First-principles data

According to DFT-PBEsol, the neutral point defect Si<sub>C</sub> in Ti<sub>5</sub>Si<sub>3</sub>C (P6<sub>3</sub>/mcm, hexagonal) (36-atom simulation cell) has a mean outward relaxation of the nearest neighbours around the defect of 0.222 Å and a maximum host-atom displacement of 0.222 Å.
According to PBE0@PBE, a two-dimensional structure of Sn<sub>3</sub>Se<sub>2</sub>S<sub>4</sub> has a CBM depth below vacuum of 4.70 eV.
At the SevenNet-0+D3(BJ) (machine-learned potential) level, Bi substituting for Hf in HfZrS4 (C2/m) (1 in 6) shows a substitution energy E<sub>sub</sub> of 4.28 eV.
At the DFT-PBE level, the point defect Se<sub>N</sub> (site 4 of 6) in HfZr<sub>4</sub>TiN<sub>6</sub> (Cm, monoclinic) (5.56% Se substitution) shows a DOS near E<sub>F</sub> (about ±0.4 eV) of 0.325 states/eV per atom.